DFT results

LiAg3 [I4/mmm, no. 139], (100) slab, 4.0 Å thick film
functional: LDA
remark: doubtful: the k-mesh, or the interpolation on it, may be too coarse
DOS near EF (about ±0.2 eV): 0.191 states/eV per atom

Zn3CdTe4 [Pm-3m, no. 221]
functional: PBE+D3(BJ)
DOS near EF (about ±0.4 eV): 0.406 states/eV per atom

stishovite (silicon dioxide), neutral Va_{O} defect, biaxially strained by -3.6% in the (001) plane, supercell of 24 atoms, silicon-rich
functional: PBE
formation energy E_f: 2.28 eV

SrCd2PSb [P3m1, no. 156], (11-20) slab, 9.0 Å thick film
functional: MACE-MPA-0 (machine-learned potential)
surface energy: 0.50 J/m^2